Al substituting for Si at the (101) twin boundary in MnP-type NiSi (one solute atom per 1.01 nm²) was studied in RPBE (remark: not checked against measurements), where its E_seg,min (from a substitutional site in bulk NiSi, negative if bound) equals -0.13 eV.